DFT results

Q: What does r²SCAN+rVV10 on rescaled rev-vdW-DF2 geometries give for inward diffusive transport of carbon at the stepped (101̄5)-oriented Ru surface (C coverage 1.0 atoms/nm², from the most stable surface site to the most stable subsurface site up to 2.15 Å deep) (remark: the same calculation in rev-vdW-DF2 missed its lab check; a lower route may have been missed)?
A: The overall activation energy (no ZPE) is 0.96 eV.

Q: What does RPBE//r²SCAN+rVV10 give for the reaction N-H* + HfCl4 → N-HfCl3* + HCl (first ligand exchange) on Si(100)-(2×1) with 0.5 ML NH₂ and 0.5 ML H, one of each per dimer, every NH₂ on the same side of the dimer row (1.18 nm² surface cell) (remark: r2SCAN+rVV10 missed its lab check on barriers; a higher saddle may lie on the way; the path ends above the lowest product, and the step's own rise may be far lower)?
A: The max(Ej − Ei) over all states i and later states j of the reaction path, including the desorbed state is 1.26 eV.

Q: What does rev-vdW-DF2//r²SCAN+rVV10 give for the reaction N-H* + Ti(NMe2)4 → N-Ti(NMe2)3* + HNMe2 (first ligand exchange) on AlN(101̄0) passivated with one NH₂ group per top-layer Al and one H atom per top-layer N (0.93 nm² supercell) (remark: r2SCAN+rVV10 missed its lab check on barriers; other bonds change too; the path ends above the lowest product, and the step's own rise may be far lower)?
A: The overall barrier Eb (biggest climb from any state to a downstream state, up to and including desorption) is 1.35 eV.

Task: estimate the RPBE on rescaled rev-vdW-DF2 geometries result for outward F diffusion at ZrSi₂(021) (Si-terminated) (c shortest, b longest, most weakly held atom of an adsorbed F layer, 4.9 atoms per nm² (3 per cell), remainder left on the surface, deeper minimum (2.58–5.16 Å) to shallower minimum (≤ 2.58 Å), both lowest-energy sites) (remark: not checked against measurements; the saddle leads to a state with another adatom moved).
Answer: overall activation energy (no ZPE) 0.37 eV

Task: estimate the HSE06-D3(BJ)//r²SCAN+rVV10 with a ωB97M-V cluster correction result for the etch step (*Ge)2(*GeH)Ge• + FNO(g) → (*Ge)2(*GeH)GeF + NO(g) (the dangling bond taking F from FNO) on Ge(100)(2×1) with two H atoms per dimer (one on each Ge) (1.28 nm² surface cell) (remark: r2SCAN+rVV10 missed its lab check on barriers; no saddle was found; semilocal DFT tends to lower or remove radicals' barriers; the barrier from the intact adsorbed state is unknown).
Answer: max(E_later − E_earlier) over all pairs of states on the reaction pathway, desorption included 0.18 eV

Q: What does rev-vdW-DF2//r²SCAN+rVV10 give for the reaction O-H* + SnBr4 → O-SnBr3* + HBr (first ligand exchange) on hydroxylated β-Ga2O3(010), with 5.8 terminal OH and 5.8 bridging OH per nm² (1.37 nm² cell) (remark: r2SCAN+rVV10 missed its lab check on barriers; a higher saddle may lie on the way; a lower path may exist; the path ends above the lowest product, and the step's own rise may be far lower)?
A: The max(Ej − Ei) over all states i and later states j of the reaction path, including the desorbed state is 1.45 eV.

Q: What does RPBE//r²SCAN+rVV10 give for the etch step *La + *OH + HF(g) → *La-F + H2O(g) (HF turning OH into H2O) on hydroxylated hexagonal La2O3(0001), with 10.0 OH per nm² (1.20 nm² cell) (remark: not checked against measurements; a better way to the gas may need less; a higher saddle may lie on the way; the saddle covers only a later part of the step; the surface has many forms, and lower ones may exist; the surface is metastable, as it has a lower form)?
A: The max(E_later − E_earlier) over all pairs of states on the reaction pathway, desorption included is 0.38 eV.

Task: estimate the rev-vdW-DF2 result for outward diffusion of N at the Rh(100) surface (the most weakly bound atom of an adsorbed layer of 10.4 N atoms/nm² (6 per cell), with the others left on the surface, from its most stable site up to 2.15 Å deep to that on the surface) (remark: not checked against measurements; a whole plane shifted sideways, so it may depend on the slab's size; metastable, as a structure with one of the layer's atoms under the surface lies lower; a lower route may have been missed).
Answer: overall activation energy (no ZPE) 0.41 eV, zero-point vibrational energy (ZPVE) correction to the barrier height -0.03 eV and frequency prefactor evaluated at 300 °C 8.9e+12 s⁻¹

Task: estimate the rev-vdW-DF2//r²SCAN+rVV10 result for the etch step *ZrF4 + *O + HF(g) + HF(g) → *ZrF4-F + *O-H + HF(g) (HF splitting its H-F bond over ZrF4 and O, with a second HF as the proton's relay) on m-ZrO₂(1̄11) with a fluorinated surface holding 18.0 F atoms per nm² (one Zr whose initial neighbour distances are O 1.97, O 1.99, O 2.24, F 2.02, F 2.07, F 2.16, F 2.36 Å, in a 1.33 nm² cell) (remark: not checked against measurements; a better way to the gas may need less; the surface is metastable, as it has a lower form).
Answer: max(E_later − E_earlier) over all pairs of states on the reaction pathway, desorption included 1.66 eV

Q: What does rev-vdW-DF2 give for inward diffusion of S at the Si-terminated C54-TiSi2(111) surface (axes a < b < c, 1.5 S atoms/nm², from its most stable site on the surface to that up to 2.15 Å deep) (remark: not checked against measurements; the clean surface is partly reconstructed; the saddle leads to a state with a displaced host atom)?
A: The overall activation energy (no ZPE) is 3.42 eV and the zero-point vibrational energy (ZPVE) correction to the barrier height is 0 eV.

Q: What does HSE06-D3(BJ)//r²SCAN+rVV10 give for the ligand transfer F* + Hhfac → hfac* + HF, which hands hfac to a top Sn atom (originally bonded to 6 F) on SnF4(001) (1.65 nm² cell) (remark: r2SCAN+rVV10 missed its lab check on barriers; a higher saddle may lie on the way; a more strongly bound state lies off this path)?
A: The largest cumulative energy rise from any state to a later one on the reaction and desorption pathway is 0.48 eV.

Q: What does ωB97M-V//r²SCAN+rVV10 give for the ligand transfer F* + SiCl3(CH3) → Cl* + SiFCl2(CH3), which hands Cl to a top In atom (originally bonded to 6 F) on InF3(01-12) (1.17 nm² cell) (remark: r2SCAN+rVV10 missed its lab check on barriers; a more strongly bound state lies off this path)?
A: The largest cumulative energy rise from any state to a later one on the reaction and desorption pathway is 0.34 eV.

Q: What does RPBE//r²SCAN+rVV10 give for the reaction O-InMe2* + OH → O-InMe(OH)* + Me (ligand's substitution by a radical; following O-H* + InMe3 → O-InMe2* + CH4; the grafted In is bonded to one O and one OH of the surface) on α-cristobalite SiO2(101) with 4.9 single silanols per nm² (1.63 nm² cell) (remark: not checked against measurements; no saddle was found; the barrier from the intact adsorbed state is unknown)?
A: The overall barrier Eb (biggest climb from any state to a downstream state, up to and including desorption) is 0.03 eV.

Task: estimate the ωB97M-V//r²SCAN+rVV10 result for the reaction Hf-N-H* + TaCl5 → Hf-N-TaCl4* + HCl (next cycle's ligand exchange; following N-H* + HfCl4 → N-HfCl3* + HCl and then N-HfCl3* + NH3 → N-HfCl2(NH2)* + HCl and then N-HfCl2(NH2)* + NH3 → N-HfCl(NH2)2* + HCl and then N-HfCl(NH2)2* + NH3 → N-Hf(NH2)3* + HCl; the grafted Hf is bonded to one N and two NH2 of the surface) on β-Si₃N₄(0001) bearing 6.0 NH₂ groups and 6.0 NH groups per nm² (1.50 nm² surface cell) (remark: r2SCAN+rVV10 missed its lab check on barriers; a higher saddle may lie on the way; other bonds change too; the path ends above the lowest product, and the step's own rise may be far lower).
Answer: max(Ej − Ei) over all states i and later states j of the reaction path, including the desorbed state 1.70 eV

Q: What does HSE06-D3(BJ)//r²SCAN+rVV10 give for the reaction C2H5* + H* → C2H6(g) (recombinative desorption) at two neighbouring top atoms (N-C2H5 and N-H) on H-terminated GaN(0001̄) apart from the reaction site (θ(H) = 3/4, in-plane cell area 1.05 nm²) (remark: r2SCAN+rVV10 missed its lab check on barriers; a spin crossing wasn't calculated)?
A: The max(Ej − Ei) over all states i and later states j of the reaction path, including the desorbed state is 4.20 eV.

Q: What does BEEF-vdW on rescaled rev-vdW-DF2 geometries give for inward diffusion of C at the TiN(100) surface (C coverage 1.4 atoms/nm², from the most stable surface site to the most stable subsurface site up to 2.15 Å deep) (remark: not checked against measurements; run without spin, though it may be magnetic)?
A: The overall activation energy (no ZPE) is 0.08 eV.

Q: What does RPBE on rescaled rev-vdW-DF2 geometries give for inward migration of fluorine at the Co/Si-terminated (110) surface of CoSi₂ (adsorbed fluorine at 9.9 atoms per nm² (8 per cell), only the most loosely bound atom leaving the adlayer, from its most favorable surface site to its most favorable site at most 2.15 Å below the surface) (remark: not checked against measurements; the shallow and deep sites lie at nearly one depth; the layer reconstructs the surface, and other reconstructions may be lower; metastable, as a structure with a displaced host atom lies lower; the saddle leads to a state with another adatom moved)?
A: The overall activation energy (no ZPE) is 3.41 eV.

Q: What does HSE06-D3(BJ)//r²SCAN+rVV10 give for the ligand transfer F* + Hhfac → hfac* + HF, which hands hfac to a top Al atom (originally bonded to 2 O and 2 F) on fluorinated α-Al₂O₃(0001) with 10.2 F/nm² (1.37 nm² surface cell) (remark: r2SCAN+rVV10 missed its lab check on barriers; a more strongly bound state lies off this path; the starting site has a lower form)?
A: The largest cumulative energy rise from any state to a later one on the reaction and desorption pathway is 0.77 eV.

Task: estimate the rev-vdW-DF2 result for F migration at Mo(100) (toward the bulk) (F coverage 1.3 atoms/nm², from the most stable surface site to the most stable subsurface site up to 2.15 Å deep) (remark: not checked against measurements).
Answer: overall activation energy (no ZPE) 5.56 eV, zero-point vibrational energy (ZPVE) correction to the barrier height 0.02 eV and frequency prefactor evaluated at 300 °C 1.4e+12 s⁻¹

Task: estimate the rev-vdW-DF2 result for inward migration of S at the NiSi₂(111) surface with Si termination (S coverage 2.0 atoms/nm², from the most stable surface site to the most stable subsurface site up to 2.58 Å deep) (remark: not checked against measurements; the saddle leads to a state with a displaced host atom).
Answer: overall activation energy (no ZPE) 3.86 eV, zero-point vibrational energy (ZPVE) correction to the barrier height 0 eV and frequency prefactor evaluated at 300 °C 2.2e+12 s⁻¹

Task: estimate the rev-vdW-DF2//r²SCAN+rVV10 result for the reaction O-H* + SiH3(NiPr2) → O-SiH3* + HNiPr2 (first ligand exchange) on hydroxylated bixbyite In₂O₃(111) (3.4 bridging OH nm⁻²) (1.78 nm² surface cell) (remark: r2SCAN+rVV10 missed its lab check on barriers; a barrierless path may exist; a lower path may exist; the path ends above the lowest product, and the step's own rise may be far lower; the saddle may be that of another motion).
Answer: max(Ej − Ei) over all states i and later states j of the reaction path, including the desorbed state 1.09 eV